{"formula": "orthorhombic AlIn2ScN4", "sg": "Cmmm", "case": "at 3 GPa", "xc": "r²SCAN", "remark": "without LO-TO splitting", "highest-frequency Γ mode without LO–TO splitting [cm-1]": 681}
{"formula": "tetragonal Mn3Al2Hf", "sg": "P4/mmm", "xc": "GGA-PBEsol", "remark": "doubtful: it relaxed to a cell whose proportions differ from the given one's by over 8%", "mean atomic volume [Å³/atom]": 13.5}
{"formula": "trigonal VZrBr6", "sg": "P-31m", "case": "at 1.5 GPa", "xc": "PBEsol+DMFT", "maximum dynamically screened moment of a d shell in the paramagnetic state [μ_B]": 2.910, "largest instantaneous d-shell moment m_inst [μ_B]": 3.050}
{"formula": "triclinic InMnAgTe3", "sg": "P1", "case": "+1.5% biaxial strain in the (100) plane", "xc": "PBEsol+DMFT", "maximum dynamically screened moment of a d shell in the paramagnetic state [μ_B]": 4.805, "largest instantaneous d-shell moment m_inst [μ_B]": 4.826}
{"formula": "tetragonal Mo2ZrHfGe2", "sg": "I4mm", "xc": "HISS", "mean atomic volume [Å³/atom]": 17.3}
{"formula": "MgLaCu2", "sg": "Fm-3m", "xc": "HSE12s", "theoretical E_gap [eV]": 0.00}
{"formula": "monoclinic RbAsF4", "sg": "C2", "xc": "r²SCAN", "static dielectric constant": 6.0}
{"formula": "ThNBr", "sg": "P4/nmm", "case": "-1.5% biaxial strain in the (001) plane", "xc": "LDA", "remark": "doubtful: it relaxed to a cell whose proportions differ from the given one's by over 8%", "mean atomic volume [Å³/atom]": 19.9}